PET-MAD-S 1.6 (machine-learned potential) gives Be3Zn3SeTe5 [P3m1] (remark: without LO-TO splitting) a highest phonon wavenumber at q = 0 (without LO–TO splitting) of 511 cm⁻¹.

PET-MAD-S 1.6 (machine-learned potential) predicts that BaCu2SiS4 [I-42m] (remark: without LO-TO splitting) has a highest phonon wavenumber at q = 0 (without LO–TO splitting) of 502 cm⁻¹.

DFT-PBEsol predicts that FePd3 [I4/mmm] (remark: without LO-TO splitting) has a highest phonon wavenumber at q = 0 (without LO–TO splitting) of 226 cm⁻¹.

DFT-PBEsol gives TaVPt6 [Cmmm] (ε_biax = +2.4% in the (001) plane) (remark: without LO-TO splitting) a highest phonon wavenumber at q = 0 (without LO–TO splitting) of 198 cm⁻¹.